First-principles data

Compound	Symmetry	System	Method	Remark	Result
tetragonal Ag4O4W (001)	I4/mmm	9.7 Å thick layer	DFT (PBE)	doubtful: it includes the strain energy of another functional's geometry	surface energy 0.1 J/m²
monoclinic Se4TaW	Cm	two-dimensional crystal, 1 ML	PBE+D3(BJ)	-	mean distance to the nearest neighbour 2.557 Å; height between the outermost atoms 3.409 Å; lattice constant a 3.369 Å; lattice constant b 5.841 Å